Simulation summary

According to AM05, In6AlGaAs4Sb4 (Pm) (remark: doubtful: it includes the strain energy of another functional's geometry) has an energy relative to the composition-weighted average of In₃GaAs₂Sb₂ and In₃AlAs₂Sb₂ in their R3m forms of 0.426 meV per atom.